[HSE] HfTiN2Se in C2/m (remark: doubtful: it includes the strain energy of another functional's geometry): energy of mixing from Ti2N2Se and Hf2N2Se in the P-3m1 structure = 18.67 meV/atom